Calculated properties

Within r2SCAN, a Pb(Bi) center in rhombohedral double perovskite Ba2BiTaO6 (site fraction 1/4) is found to have a substitution energy of 0.85 eV.
Within PBEsol, a S(Br) center in Ba2AuO2Br (R-3m) (site fraction 1/4) is found to have a substitution energy of 2.44 eV.
Within rVV10, a Na(Sn) center in SnSb2Te4 (R-3m) (site fraction 1/4) is found to have a substitution energy of -0.77 eV.
A Zr(Sc) center (16-fold site) in Sc3Pt7Si4 (P-1) (site fraction 1/6) was studied in MACE-MPA-0 (machine-learned potential), where its substitution energy equals 0.20 eV.
Within rev-vdW-DF2, a Sb(Hf) center in Hf3Zn3N (Fd-3m) (site fraction 1/12) (remark: doubtful: it includes the strain energy of another functional's geometry) is found to have a substitution energy of 2.96 eV.
A Zr(Cd) center in wurtzite-stannite Cu2CdSiS4 (site fraction 1/4) was studied in PBEsol, where its substitution energy equals 0.12 eV.
A Ga(Zn) center (site 3 of 3) in CdZn5Te6 (P-4m2) (site fraction 1/10) was studied in BLYP+D3 (remark: doubtful: it includes the strain energy of another functional's geometry), where its substitution energy equals 0.42 eV.
A P(O) center (site 1 of 5) in BaV2O6 (barium metavanadate) (C222) (site fraction 1/18) was studied in PBEsol, where its substitution energy equals 6.01 eV.
A Bi(Mn) center in rock-salt manganese mononitride (Fm-3m) (site fraction 1/16) was studied in SCAN+rVV10 (remark: not the ground state; doubtful: it includes the strain energy of another functional's geometry), where its substitution energy equals 5.69 eV.
Within PBEsol, a W(Mo) center (next to 12 Al) in TiMo2Al8 (Cm) (site fraction 1/10) is found to have a substitution energy of 0.58 eV.
An Au(Zn) center (5-fold site) in CaPdZn2Ge (C2) (site fraction 1/10) was studied in r2SCAN (remark: doubtful: the cells may differ in a second way, such as a distortion that only some of them made, so their differences needn't come from the stated change), where its substitution energy equals -0.44 eV.
Within mBEEF, an As(P) center (next to 4 Sc, 4 Ti and 1 Zr) in ScZrTi2P2 (I4mm) (site fraction 1/10) (remark: doubtful: it includes the strain energy of another functional's geometry) is found to have a substitution energy of 0.42 eV.